DFT results

Task: estimate the r²SCAN+rVV10 result for PtSeS (R-3m).
Answer: elastic stiffness C11 164 GPa, elastic stiffness C12 56.1 GPa, elastic stiffness C13 22.4 GPa, elastic stiffness C33 27.3 GPa, elastic stiffness C44 10.3 GPa and elastic stiffness C14 2.5 GPa

Q: What does HSE06 hybrid DFT give for In4Sb3P (Pmm2)?
A: The computed minimum vertical gap between the valence and conduction bands is 0.27 eV, the computed energy gap including spin-orbit interaction is 0.09 eV and the computed minimum direct band gap with spin-orbit coupling is 0.09 eV.

Q: What does r²SCAN+rVV10 give for K2YInCl6 (R3)?
A: The average electron effective mass is 2.10 m_e.

Task: estimate the r²SCAN shifted to the HSE06 gap result for vanadia (Cc).
Answer: zero-frequency electronic refractive index 2.26, high-frequency relative permittivity 5.11, real part of the complex refractive index at 589 nm 2.40, optical anisotropy Δn in the long-wavelength limit 0.100, birefringence at a wavelength of 589 nm 0.162 and Vd 11
In experiments on V2O5 (Pmmn), the refractive index is 2.42 and the electronic permittivity is 4.

Q: What does r2SCAN meta-GGA give for Sc2MgAg6 (C2/m)?
A: The unscreened Drude plasma energy is 4.01 eV, the lowest principal unscreened plasma frequency is 3.50 eV, the lowest plasmon excitation energy is 9.84 eV, the localized surface plasmon resonance quality factor −ε1/ε2 at 633 nm is 0.13, the total solar absorptance of an opaque surface is 42 % and the daylight transmission at 10 nm thickness is 31 %.

Task: estimate the r²SCAN+rVV10 result for K4GeSiSe6 (P1).
Answer: electron m* at 8° relative to the c axis 0.71 m_e, effective electron mass at 18° to the [11−1] direction 2.6 m_e and effective electron mass at 5° to the [1−10] direction 3.4 m_e

Q: What does r²SCAN+U+rVV10 give for CoMn2O6 (C2/m)?
A: The heat of formation is -1.4 eV per atom.

Task: estimate the r2SCAN meta-GGA result for Mg3Rh3Ge (R-3m).
Answer: Rh-4d N(EF) per eV per Rh atom 0.16, Ge-4s N(EF) per eV per Ge atom 0.009 and Ge-4p N(EF) per eV per Ge atom 0.29

Q: What does r2SCAN meta-GGA give for BaAu4Ga2Al (R-3m)?
A: The C_abs/V of a small sphere in water (400–700 nm) is 14 μm²/μm³ and the C_abs/V of a small sphere in water (700–1350 nm) is 3.3 μm²/μm³.

Q: What does r²SCAN+rVV10 give for AtI (Cmcm)?
A: The average electron effective mass is 0.97 m_e.

Q: What does r2SCAN meta-GGA give for CaPd5Si2 (Immm)?
A: The reflectivity for light of wavelength 450 nm is 54 %, the reflectivity for light of wavelength 550 nm is 57 %, the reflectivity for light of wavelength 633 nm is 59 % and the reflectivity for light of wavelength 650 nm is 60 %.

Q: What does r2SCAN meta-GGA give for ThHf2N4 (Cmcm)?
A: The per-atom electron population of the occupied Th(6d) states is 1.6, the band center ε_6d − EF of occupied Th states is -3.10 eV, the per-atom electron population of the occupied Th(5f) states is 0.7, the band center ε_5f − EF of occupied Th states is -1.96 eV, the per-atom electron population of the occupied Hf(5d) states is 1.9 and the band center ε_5d − EF of occupied Hf states is -3.19 eV.